Computed values

1. HfTa6Mo2 in No. 12: r2SCAN colour CIELAB (L*) 76, colour CIELAB (a*) 2, colour CIELAB (b*) 1, colour CIELAB (C*) 3
2. MgIr5Zn6 in No. 71: r2SCAN colour CIELAB (L*) 81, colour CIELAB (a*) 1, colour CIELAB (b*) 7, colour CIELAB (C*) 7